Calculated properties

Formula & Space group & System & Theory & Result & observed \\
\hline
Mo3ReS8 & P-6m2 & -1.2% biaxial strain in the (0001) plane & r²SCAN+D3(BJ) & lattice constant a 3.141 angstrom; lattice parameter c 24.59 angstrom; ρ 5.773 g/cm³; avg. NN distance r_NN 2.393 angstrom; minimum distance from Re to its nearest neighbors 2.388 angstrom; first-shell Re bond distance (max.) 2.388 angstrom & - \\
Hf3MoN4 & Pmn21 & +0.8% uniaxial strain along [001] & LDA & lattice constant a 5.688 angstrom; b-axis lattice constant 5.955 angstrom; lattice parameter c 5.197 angstrom; ρ 12.97 g/cm³; avg. NN distance r_NN 2.210 angstrom; minimum distance from Mo to its nearest neighbors 2.199 angstrom & - \\
Ba2ZrSnO6 & Fm-3m & at 8 GPa & PBEsol & lattice constant a 8.177 angstrom; ρ 7.054 g/cm³; avg. NN distance r_NN 2.209 angstrom; minimum distance from Ba to its nearest neighbors 2.891 angstrom; first-shell Ba bond distance (max.) 2.891 angstrom; relative change in volume ΔV/V_0 -4.423 % & - \\
In4GaP4As & Imm2 & - & PBE & lattice constant a 4.177 angstrom; b-axis lattice constant 4.177 angstrom; lattice parameter c 29.63 angstrom; ρ 4.675 g/cm³; avg. NN distance r_NN 2.543 angstrom & - \\
Ba2WVO6 & Fm-3m & - & PBE+U & lattice constant a 8.239 angstrom & - \\
BaSnHf2O6 & Amm2 & +1% uniaxial strain along [100] & PBE & lattice constant a 8.446 angstrom; b-axis lattice constant 5.900 angstrom; lattice parameter c 5.991 angstrom; ρ 7.887 g/cm³; avg. NN distance r_NN 2.161 angstrom; minimum distance from Ba to its nearest neighbors 2.873 angstrom & - \\
FePtNi6 & P4/mmm & - & PBE & lattice constant a 3.606 angstrom; lattice parameter c 7.176 angstrom; ρ 10.73 g/cm³; avg. NN distance r_NN 2.505 angstrom & - \\
In3GaP3Sb & Pm & - & PBEsol & lattice constant a 7.269 angstrom; b-axis lattice constant 4.178 angstrom; lattice parameter c 7.306 angstrom; ρ 4.989 g/cm³; avg. NN distance r_NN 2.501 angstrom; cell angle beta (conventional cell) 109.4 ° & - \\
CuZn2As2O8 & P-1 & +2.25% biaxial strain in the (010) plane & PBEsol & lattice constant a 5.213 angstrom; b-axis lattice constant 5.252 angstrom; lattice parameter c 6.889 angstrom; ρ 4.874 g/cm³; avg. NN distance r_NN 1.769 angstrom; minimum distance from Cu to its nearest neighbors 1.911 angstrom & unstrained CuZn2As2O8 (stranskiite, P-1): density = 5.23 g/cm³ \\
Tl2In2V2O7 & P-3m1 & - & PBE+U & lattice constant a 6.001 angstrom; lattice parameter c 7.922 angstrom & - \\
Mg2SnGeO6 & R3 & -1% uniaxial strain along [11-20] & PBE & lattice constant a 5.178 angstrom; lattice parameter c 14.06 angstrom; ρ 5.161 g/cm³; avg. NN distance r_NN 1.972 angstrom; minimum distance from Ge to its nearest neighbors 1.895 angstrom; first-shell Ge bond distance (max.) 2.003 angstrom & - \\
Sb2TiAlO6 & I4/m & at 12 GPa & LDA & lattice constant a 5.173 angstrom; lattice parameter c 7.644 angstrom; ρ 6.727 g/cm³; avg. NN distance r_NN 1.963 angstrom & - \\